First-principles data

When K3NaSe2 (Ibam) is calculated with r²SCAN+rVV10 shifted to the HSE06 gap, the direct-transition absorption onset at α = 1 × 10⁴ cm⁻¹ is 3.01 eV, the theoretical onset energy in excess of the band gap Eg is 0.05 eV, the direct-transition absorption onset at α = 10 × 10⁴ cm⁻¹ is 3.80 eV, the absorption coefficient at 589 nm from direct transitions is 0.00 per μm and the theoretical maximum power conversion efficiency of a 0.5 μm thick solar cell from direct absorption is 4.4 %.

We ran r²SCAN+U on Ac2ScCrO6 (P2_1/c) and found that its theoretical band-gap energy is 3.41 eV.

We ran r²SCAN on Ba(BF4)2 (C2/m) and found that its bulk modulus B0 is 43 GPa.

We ran r²SCAN on TlBS3 (P21/c) and found that its ΔE(VB1–VB2) is 0.06 eV.

When Ba4CaPo5 (R-3m) is calculated with r²SCAN+rVV10, the theoretical min. direct gap (incl. SOC) is 1.58 eV.

We ran r²SCAN+rVV10 on BaYAlTe4 (P2_1/m) and found that its ΔE(VB1–VB2) is 0.41 eV.

When Tl2AlCr2S6 (C2/m) is calculated with r²SCAN, the magnitude of the Cr spin magnetic moment with spin-orbit coupling is 2.69 μB and the total spin mag. moment incl. SO coupling is 5.22 μB per formula unit.

When Ca3Zn3Al8 (Immm) is calculated with r²SCAN, the E_form is -0.24 eV/atom.

We ran r²SCAN on NaAg2Bi3S6 (C2/m) and found that its me* is 0.28 m_e.

We ran r²SCAN on C15H18ClNO2 (P-1) and found that its Eg (r2SCAN, no SOC) is 3.54 eV.

We ran r²SCAN+rVV10 on Mg2TeSe (R3m) and found that its shear modulus G is 15.0 GPa, its E-modulus is 40.3 GPa, its Poisson ratio is 0.35, its density is 3.58 g/cm3, its inverse volume compressibility is 43.5 GPa and its universal anisotropic index is 1.2.

When NaBaMoF6 (P312) is calculated with r²SCAN+U, the Curie temperature TC is 0.59 K, the magnetic ordering temperature in the mean-field approximation is 0.74 K, the paramagnetic Curie temperature θp is 0.74 K, the energy width of the spin-wave spectrum is 0.18 meV, the spin-wave exchange stiffness D is 0.80 meV Å² and the micromagnetic exchange stiffness is 0.01 pJ/m.